Computed values

Al4Y2Sr6O15 in C2
functional: DFT-r2SCAN
mass density: 4.50 g/cm^3
decomposition energy ΔEd (compound minus competing phases): -10 meV atom⁻¹
cohesive energy per atom: 6.16 eV per atom

WPtSe3 in P312
functional: r2SCAN+rVV10
mass density: 9.91 g/cm^3
decomposition energy ΔEd (compound minus competing phases): 40 meV atom⁻¹
cohesive energy per atom: 5.01 eV per atom
total density of states (TDOS) at EF: 0.22 per eV per atom

Zn2Y2Se5 in Cm
functional: r2SCAN+rVV10
mass density: 5.04 g/cm^3
decomposition energy ΔEd (compound minus competing phases): 17 meV atom⁻¹
cohesive energy per atom: 4.41 eV per atom

FeCl2 in I-42d
functional: r2SCAN+U+rVV10
mass density: 2.79 g/cm^3
expt.: FeCl2 (CdCl2 type, R-3m): density = 3.16 g/cm³ (artificial material)

Mg5Si in P4/nmm
functional: DFT-r2SCAN
mass density: 1.88 g/cm^3
decomposition energy ΔEd (compound minus competing phases): 19 meV atom⁻¹
cohesive energy per atom: 2.29 eV per atom
total density of states (TDOS) at EF: 0.24 per eV per atom

AuBiYEuO6 in P-1
functional: DFT-r2SCAN
mass density: 8.59 g/cm^3
decomposition energy ΔEd (compound minus competing phases): 33 meV atom⁻¹
cohesive energy per atom: 5.06 eV per atom
total density of states (TDOS) at EF: 0.17 per eV per atom

InTiWN2 in P3m1, no spin
functional: DFT-r2SCAN
mass density: 9.79 g/cm^3
cohesive energy per atom: 5.76 eV per atom
total density of states (TDOS) at EF: 0.323 per eV per atom

Ga4PdCr6 in I4/mmm
functional: DFT-r2SCAN
mass density: 7.69 g/cm^3
decomposition energy ΔEd (compound minus competing phases): 43 meV atom⁻¹
cohesive energy per atom: 3.46 eV per atom
total density of states (TDOS) at EF: 0.36 per eV per atom

Cs7KTl4Mn4Br8Cl16 in C2
functional: r2SCAN+rVV10
mass density: 4.27 g/cm^3
decomposition energy ΔEd (compound minus competing phases): 51 meV atom⁻¹
cohesive energy per atom: 3.23 eV per atom

Tc3CrBi2BaKO12 in R3
functional: DFT-r2SCAN
mass density: 7.42 g/cm^3
decomposition energy ΔEd (compound minus competing phases): 44 meV atom⁻¹
cohesive energy per atom: 5.03 eV per atom

CuNbSiSb in Cmcm
functional: r2SCAN+rVV10
mass density: 7.68 g/cm^3
decomposition energy ΔEd (compound minus competing phases): 194 meV atom⁻¹
cohesive energy per atom: 4.84 eV per atom
total density of states (TDOS) at EF: 0.30 per eV per atom

Cu3AgPO2 in P-1
functional: r2SCAN+rVV10
mass density: 6.75 g/cm^3
decomposition energy ΔEd (compound minus competing phases): 61 meV atom⁻¹
cohesive energy per atom: 4.36 eV per atom
total density of states (TDOS) at EF: 0.17 per eV per atom

Al4Ga7As11 in R3m
functional: DFT-r2SCAN
mass density: 4.70 g/cm^3
decomposition energy ΔEd (compound minus competing phases): 0 meV atom⁻¹
cohesive energy per atom: 3.51 eV per atom

V2Mn2C in P4/nmm
functional: DFT-r2SCAN
mass density: 6.33 g/cm^3
decomposition energy ΔEd (compound minus competing phases): 43 meV atom⁻¹
cohesive energy per atom: 5.01 eV per atom
total density of states (TDOS) at EF: 0.57 per eV per atom

Y2Te2S in C2/c
functional: r2SCAN+rVV10
mass density: 4.90 g/cm^3
decomposition energy ΔEd (compound minus competing phases): 14 meV atom⁻¹
cohesive energy per atom: 5.27 eV per atom

SnCoNiCuS4 in I-4
functional: r2SCAN+rVV10
mass density: 4.71 g/cm^3
decomposition energy ΔEd (compound minus competing phases): 78 meV atom⁻¹
cohesive energy per atom: 4.15 eV per atom

SnIn2O5 in P-1
functional: r2SCAN+rVV10
mass density: 7.11 g/cm^3
decomposition energy ΔEd (compound minus competing phases): 64 meV atom⁻¹
cohesive energy per atom: 4.74 eV per atom

Al2Ir4FeMn in P4/mmm
functional: DFT-r2SCAN
mass density: 14.21 g/cm^3
cohesive energy per atom: 6.15 eV per atom
total density of states (TDOS) at EF: 0.195 per eV per atom

Al6CdCu2Fe5Mg2 in P4/mmm
functional: r2SCAN+rVV10
mass density: 5.55 g/cm^3
decomposition energy ΔEd (compound minus competing phases): 54 meV atom⁻¹
cohesive energy per atom: 3.93 eV per atom
total density of states (TDOS) at EF: 0.42 per eV per atom

AgMn5Ge4 in Pmm2
functional: DFT-r2SCAN
mass density: 6.73 g/cm^3
decomposition energy ΔEd (compound minus competing phases): 67 meV atom⁻¹
cohesive energy per atom: 3.54 eV per atom
total density of states (TDOS) at EF: 0.48 per eV per atom

Ir2MnO5 in C2/m
functional: r2SCAN+U
mass density: 9.70 g/cm^3
decomposition energy ΔEd (compound minus competing phases): 67 meV atom⁻¹
total density of states (TDOS) at EF: 0.36 per eV per atom

SnGe2Si in C2/c
functional: DFT-r2SCAN
mass density: 4.90 g/cm^3
decomposition energy ΔEd (compound minus competing phases): 77 meV atom⁻¹
cohesive energy per atom: 3.84 eV per atom

FeMnGe2 in Pmn21
functional: DFT-r2SCAN
mass density: 7.33 g/cm^3
cohesive energy per atom: 3.92 eV per atom
total density of states (TDOS) at EF: 0.427 per eV per atom

Mn3Ga2 in I4/mmm
functional: DFT-r2SCAN
mass density: 7.11 g/cm^3
decomposition energy ΔEd (compound minus competing phases): 27 meV atom⁻¹
cohesive energy per atom: 3.26 eV per atom
total density of states (TDOS) at EF: 0.47 per eV per atom